(0001) face of beta-Si3N4 bearing 6.0 NH2 and 6.0 NH species per square nanometre, N atom (in ClH7HfN3Si; bonded to 2 H, Si and Hf) of the adsorbed product of the step Hf-N-H* + SiH2Cl2 → Hf-N-SiH2Cl* + HCl (earlier: HfCl4 binds at N-H and loses Cl as HCl, then NH3 replaces the grafted group's Cl with NH2, releasing HCl (three times)), adsorbed at a surface density of 0.67 × 10¹⁴ per cm²; HSE06 ΔSCF on r2SCAN+rVV10 geometries (remark: its lab check passed, but had no case like this; the product may have lower forms); N 1s XPS binding energy referred to the vacuum level of the surface before adsorption and calibrated to a single measured peak: 402.01 eV; ΔEB(N 1s) relative to the substrate line: 1.58 eV
isolated system of one neutral tin atom and one neutral tungsten atom, lowest-lying state found, central collision (b = 0), energy in the centre-of-mass frame; scalar-relativistic r2SCAN (remark: not checked against measurements); distance of closest approach at 300 eV: 0.986 Å; distance of closest approach at 1000 eV: 0.741 Å; distance of closest approach at 3000 eV: 0.546 Å
gas-phase reaction AlEt2 → AlEt + Et; r2SCAN-D4//PBE0-D3(BJ) (remark: not checked against measurements); bond strength as the dissociation enthalpy at T = 298 K: 175.0 kJ/mol
the reaction MoOCl3* + Si(CH3)3* → MoOCl2* + SiCl(CH3)3* on Mo(110); optB88-vdW//rev-vdW-DF2 (remark: the same calculation in rev-vdW-DF2 missed its lab check; only an estimate, as no saddle converged); ETS − EIS, with the reactants adsorbed separately as the initial state: 1.87 eV